Simulation summary

MnB₂ (#191) by rVV10+SOC -> total magnetic moment per atom 0.00 μB per atom; vs expt.: saturation moment per atom 0.0833 μB (AlB2 type, bulk magnetic measurements)
HgSnF₆ (#148), fixed HgVF₆ cell by G0W0+BSE -> binding energy E_b of the lowest-energy direct exciton 1.095 eV, n_BSE(589 nm) 1.587
La3YLu2O9 (P3m1), -1% biaxial strain in the (10-10) plane by HSE -> calculated smallest direct gap 5.418 eV
Cs₃Cu₂I (#123) by DFT-LDA -> arithmetic mean of the Voigt and Reuss shear moduli 7.94 GPa, E_Hill 20.61 GPa, stiffness matrix element C11 28.25 GPa, stiffness matrix element C12 14.94 GPa, stiffness matrix element C13 7.21 GPa, stiffness matrix element C33 37.43 GPa